[PBE+D3(BJ)] Sn2VTe3S2Se (P3m1): ΔHf = -0.3 eV atom⁻¹